Simulation summary

## dissociation of adsorbed CH2CHCH2 into adsorbed CH2CHCH and H on Co(0001)
r2SCAN+rVV10//rev-vdW-DF2 results
remark: not checked against measurements
reaction energy (each species adsorbed separately): 0.09 eV

## polar orthorhombic hafnium oxide (space group Pca2_1), Hf vacancy, charge -1, spin 1/2, about C1 symmetry, nucleus: O with 1 O at 1.32 Å and 1 Hf at 2.40 Å, part of the defect and with the most spin
r2SCAN on HSE06 geometries results
remark: the state is in doubt; the electron may be partly the host's own
quadrupole coupling eQVzz/h of ¹⁷O: 16.5 MHz
net spin on the atom (in its Voronoi cell): 0.587 electrons

## amorphous MoO3 slab model of molybdenum native oxide with 4.1 OH/nm² compared to an amorphous SiO2 slab with 4.1 OH/nm², initial uptake of tetrakis(dimethylamido)molybdenum with no inhibitor, precursor at 10 Pa
transition-state theory on rev-vdW-DF2//r2SCAN+rVV10 (no better than guessing on published processes) results
remark: this method missed its lab check on sticking probabilities; first steps on ideal surfaces, not a film's selectivity; one patch of a glass that a learned potential made; the slab has a lower form; this approach missed its lab check on selectivity; uptake on SiO2 may be too high; uptake on oxidised Mo may be too high
log10 of the uptake rate on oxidised Mo over that on SiO2 (150 °C): 0.0
log10 of the uptake rate on oxidised Mo over that on SiO2 (250 °C): 0.0
log10 of the uptake rate on oxidised Mo over that on SiO2 (350 °C): 0.0

## LaRh3Si2 (space group P6/mmm), r2SCAN structure
HSE06 hybrid DFT results
product ρλ of resistivity and mean free path (constant mean free path, along a): 45.9 ×10⁻¹⁶ Ω m²
product ρλ of resistivity and mean free path (constant mean free path, along c): 8.74 ×10⁻¹⁶ Ω m²
product ρλ of resistivity and mean free path (constant mean free path, from the conductivity's mean over directions): 19.0 ×10⁻¹⁶ Ω m²